Simulation summary

GaMe2Cl adsorbed on hydroxylated α-Al2O3(0001), with 15.3 bridging OH per nm², coverage 0.73 × 10¹⁴ cm⁻², molecular state by RPBE-D3//r2SCAN+rVV10 (remark: not checked against measurements; counts from the monomer, though the vapour can be largely dimers) => adsorption energy (negative if bound) -1.29 eV